aluminum arsenide (I-4m2), neutral As-site vacancy, (001)-oriented, in-plane biaxial strain of +1.5%, supercell size 32 atoms by LDA (remark: doubtful) => total spin magnetic moment of the cell 0.000 Bohr magnetons, maximum local spin moment 0.000 Bohr magnetons
ScGa2N3 (P3m1), neutral Li interstitial, 48-atom cell by WC (remark: doubtful: the moment doesn't fit the electron count, so bands are partly filled on this k-mesh) => total spin magnetic moment of the cell 0.875 Bohr magnetons, maximum local spin moment 0.163 Bohr magnetons
Mg2AlN2I (I-4m2), neutral I vacancy, 30-atom cell by r²SCAN => total spin magnetic moment of the cell 1 Bohr magnetons, maximum local spin moment 0.026 Bohr magnetons
rock-salt yttrium nitride (Fm-3m), neutral Y-site vacancy, 32 atoms per supercell by GGA-PBE (remark: doubtful: the moment doesn't fit the electron count, so bands are partly filled on this k-mesh) => total spin magnetic moment of the cell 1.791 Bohr magnetons, maximum local spin moment 0.212 Bohr magnetons
yttrium gallium vanadium oxide Y2GaVO7 (Cm), neutral Y-site vacancy, 33 atoms per supercell by GGA-PBEsol => total spin magnetic moment of the cell 3 Bohr magnetons, maximum local spin moment 0.530 Bohr magnetons
rock-salt PbTe (Fm-3m), neutral Pb vacancy, 32-atom cell by GGA-PBEsol (remark: doubtful: the moment doesn't fit the electron count, so bands are partly filled on this k-mesh) => total spin magnetic moment of the cell 0.957 Bohr magnetons, maximum local spin moment 0.052 Bohr magnetons
GeSi3 (P3m1), P substituting for Ge (site 3 of 3), sublattice concentration 1/9 by HSE06 (remark: doubtful) => total spin magnetic moment of the cell 0.500 Bohr magnetons, maximum local spin moment 0.016 Bohr magnetons
demicheleite-(Br) (bismuth sulfobromide), Te substituting for Br, Te doping level: 12.5% by r²SCAN+D4 => total spin magnetic moment of the cell 1 Bohr magnetons, maximum local spin moment 0.434 Bohr magnetons
Ge3Si3N8 (Pm), neutral Si vacancy (site 3 of 3), 28-atom cell by revPBE+D3(BJ) (remark: doubtful) => total spin magnetic moment of the cell 4 Bohr magnetons
ferroelectric SnPS3, Al substituting for Sn (9-fold site), Al doping level: 25% by r²SCAN+rVV10 => total spin magnetic moment of the cell 1 Bohr magnetons, maximum local spin moment 0.256 Bohr magnetons
Ga4TeSeS2 (P3m1), neutral Ga-site vacancy (site 3 of 4), 32 atoms per supercell by LDA (remark: doubtful: the moment doesn't fit the electron count, so bands are partly filled on this k-mesh) => total spin magnetic moment of the cell 0.626 Bohr magnetons, maximum local spin moment 0.069 Bohr magnetons
willemite-II silicon nitride, Ga substituting for Si, sublattice concentration 1/12 by GGA-PBE (remark: doubtful) => total spin magnetic moment of the cell 0.999 Bohr magnetons